Computed values

Experimentally, SrCN2 (phase not stated) has a formation enthalpy of -72.5 kcal/mol, or -0.786 eV/atom (298 K). r²SCAN+rVV10 predicts that beta-strontium cyanamide in No. 166 has an E_form of -1.01 eV per atom.
DFT (r2SCAN) predicts that the magnesium hafnium nitride Mg3Hf6N8 in No. 164 has an E_form of -1.64 eV per atom.
DFT (r2SCAN) predicts that the thallium manganese oxide TlMn7O12 in No. 204 has an E_form of -1.91 eV per atom.
DFT (r2SCAN) predicts that the Pd-Tl compound Pd5Tl in No. 12 has an E_form of -0.13 eV per atom.
DFT (r2SCAN) gives Rh6Pd2Zn6Te in P-4m2 an E_form of -0.40 eV per atom.
DFT (r2SCAN) predicts that Sc4C2SbHF in No. 186 has an E_form of -1.32 eV per atom.
r²SCAN+rVV10 gives the bismuth scandium sulfide BiScS3 in No. 70 an E_form of -1.30 eV per atom.
DFT (r2SCAN) gives the magnesium iridium boride Mg2Ir6B in No. 225 an E_form of -0.31 eV per atom.
r²SCAN+rVV10 predicts that the lithium magnesium tin selenide Li2MgSnSe4 in No. 121 has an E_form of -1.08 eV per atom.
DFT (r2SCAN) predicts that KBaB3O6 in No. 182 has an E_form of -2.71 eV per atom.
DFT (r2SCAN) predicts that the calcium cobalt germanide CaCoGe3 in No. 223 has an E_form of -0.33 eV per atom.
r²SCAN+rVV10 predicts that the thorium hafnium oxide Th3HfO8 in No. 221 has an E_form of -4.05 eV per atom.
DFT (r2SCAN) predicts that Sc3Ti4WRu4Os4 in Fm-3m has an E_form of -0.64 eV per atom.
r²SCAN+rVV10 gives the magnesium cadmium selenide MgCdSe2 in No. 122 an E_form of -1.09 eV per atom.
r²SCAN+rVV10 predicts that the potassium calcium antimonide KCa11Sb6 in No. 139 has an E_form of -1.02 eV per atom.
Experiment gives MgTe (wurtzite, P63mc) a formation enthalpy of -209.3 kJ/mol (298 K). HSE06+D3 gives MgTe in Cmcm an E_form of -0.82 eV per atom.